DFT results

With PBE0@PBE, we obtain for a sheet of MgPbO2 (-3% biaxial strain in its plane) (remark: doubtful) an electron affinity of 0.79 eV.
Calculations on a freestanding sheet of PbTiBr6 (uniaxial Δa/a0 = +3.2%, with a the shortest lattice vector) with DFT (PBE) yield an electron affinity of 5.09 eV.
Calculations on a freestanding sheet of bismuth sulphide with DFT (PBEsol) yield an electron affinity of 5.36 eV.
Calculations on a freestanding sheet of SnGeBi4Te8 (-1% in-plane uniaxial strain perpendicular to the shortest lattice vector) with DFT (PBEsol) (remark: doubtful) yield an electron affinity of 4.84 eV.
With rSCAN, we obtain for a freestanding sheet of WSTe (remark: doubtful) an electron affinity of 3.97 eV.
Calculations on a freestanding sheet of SnAsSe3 (+4.8% in-plane uniaxial strain perpendicular to the shortest lattice vector) with DFT-LDA yield an electron affinity of 4.74 eV.
Calculations on a freestanding sheet of cadmium diiodide (biaxial strain ε∥ = -2%) with DFT (PBE) yield an electron affinity of 3.86 eV.
Calculations on a freestanding sheet of Bi2InSbS6 with HSE06@PBE (remark: doubtful) yield an electron affinity of 4.60 eV.
With HSEsol, we obtain for a sheet of Ti4SeS7 an electron affinity of 5.56 eV.
With HSE06@PBE, we obtain for a freestanding sheet of diarsenic triselenide (biaxial strain ε∥ = +1.6%) an electron affinity of 3.46 eV.
Calculations on a sheet of BiSbSeTe2 with rVV10 (remark: doubtful) yield an electron affinity of 4.73 eV.
With HSE06 hybrid DFT, we obtain for a freestanding sheet of cadmium dichloride (biaxial strain ε∥ = +1.6%) an electron affinity of 3.70 eV.
Calculations on a sheet of MoSeTe (-1.2% uniaxial strain in its plane, at right angles to a shortest lattice vector) with HSE06@PBE yield an electron affinity of 3.45 eV.
With DFT (PBEsol), we obtain for a freestanding sheet of boron antimonide an electron affinity of 4.24 eV.
Calculations on a freestanding sheet of tin(II) sulfate (biaxial strain ε∥ = -1%) with DFT (PBEsol) yield an electron affinity of 3.68 eV.
With HSE06 hybrid DFT, we obtain for a freestanding sheet of CaCdCl4 an electron affinity of 3.51 eV.
With DFT (PBEsol), we obtain for a freestanding sheet of TiSSe (remark: doubtful) an electron affinity of 5.81 eV.
With r2SCAN meta-GGA, we obtain for a freestanding sheet of GeBi2S2Te2 (remark: doubtful) an electron affinity of 4.74 eV.
With HSE06@PBE, we obtain for a freestanding sheet of Sb2SSeI2 (biaxial strain ε∥ = -3%) an electron affinity of 4.04 eV.
Calculations on a freestanding sheet of WMo3O12 with HSE06@PBE (remark: doubtful) yield an electron affinity of 6.74 eV.
With DFT (PBE), we obtain for a freestanding sheet of WMoS4 an electron affinity of 3.99 eV.
With HSE06@PBE, we obtain for a freestanding sheet of InSb3Te6 (remark: doubtful) an electron affinity of 4.47 eV.
Calculations on a freestanding sheet of LaScGeI2 with HSE03 (remark: doubtful) yield an electron affinity of 4.28 eV.
Calculations on a freestanding sheet of Sn2ZnO3 (biaxial strain ε∥ = +4%) with vdW-DF-C09 (remark: doubtful: it relaxed to a cell whose proportions differ from the given one's by over 8%) yield an electron affinity of 2.60 eV.